Calculated properties

[r²SCAN] Zn₃Co₂La₄ in P2/m: a = 7.185 Å, b-axis lattice constant = 3.850 Å, c-axis length = 7.881 Å, mass per unit volume = 6.931 g/cm³, avg. NN distance rNN = 2.724 Å, lattice angle β of the conventional cell = 107.1 °
[r2SCAN+D3(BJ)+SOC] Sn₈AgAu₄Pd₃ in P3̄m1, neutral antisite Ag on the Au sublattice (next to 2 Pd and 6 Sn), pure-element reservoirs, 48-atom supercell (remark: doubtful: it includes the strain energy of another functional's geometry): formation energy E_f = 0.53 eV
[HSE] Nb₂TaGe₂ in P4/mbm, (100)-oriented surface, t_film = 3.4 Å: work function Φ = 4.29 eV
[HSE] Ni₄Pt₃Fe₂ in C2/m: calculated bandgap energy = 0.00 eV